monoclinic Se [C2/m]; PBE+D3(BJ); energy difference ΔE with respect to the P3121 phase 98.58 meV/atom
trigonal TiO2 [P3221]; Buckingham (force field); energy difference ΔE with respect to the P3121 phase 0.00 meV/atom
α-quartz SiO2; BKS (force field); energy difference ΔE with respect to the P3121 phase 0.00 meV/atom
cinnabar HgTe; PBE+D3 (remark: doubtful: it includes the strain energy of another functional's geometry); energy difference ΔE with respect to the P3121 phase -0.72 meV/atom
hexagonal GeO2; LDA; energy difference ΔE with respect to the P3121 phase 0.00 meV/atom